LDA gives Ta2NbIr in Fm-3m a density of states within about 0.4 eV of the Fermi level of 0.554 states/eV per atom.